Computed values

When MgMn<sub>3</sub>AuSn (R3m) is calculated with N12 (remark: not the ground state; doubtful: the cell and its end members may not have kept one structure), the mixing enthalpy with respect to F-43m MgMn<sub>4</sub>Sn and F-43m MgAu<sub>4</sub>Sn is 115.8 meV atom⁻¹.
When MgMnAu<sub>3</sub>Sn (R3m) is calculated with r2SCAN (remark: not the ground state; doubtful: the cell and its end members may not have kept one structure), the mixing enthalpy with respect to F-43m MgMn<sub>4</sub>Sn and F-43m MgAu<sub>4</sub>Sn is -199.5 meV atom⁻¹.
We ran PBEsol on MgMn<sub>2</sub>Au<sub>2</sub>Sn (Imm2) (remark: not the ground state; doubtful: two programs disagree under PBEsol) and found that its mixing enthalpy with respect to F-43m MgMn<sub>4</sub>Sn and F-43m MgAu<sub>4</sub>Sn is 56.44 meV atom⁻¹.